1. YCuOTe (P4/nmm): r2SCAN (remark: without LO-TO splitting) maximum zone-center phonon frequency (no LO-TO splitting) 490 1/cm
2. CdIn2SnN4 (I-42m), constrained to the CdIn2GeN4 lattice: PBEsol (remark: without LO-TO splitting) maximum zone-center phonon frequency (no LO-TO splitting) 685 1/cm
3. chromium diphosphide (P63/mmc): SOGGA11 formation energy -0.46 eV/atom
4. TiTe (Pnma): PBEsol+DMFT long-time d-shell moment in the paramagnet (maximum over sites) 0.310 μB, max. instantaneous d moment 1.714 μB, quasiparticle mass enhancement factor m*/mb 1.402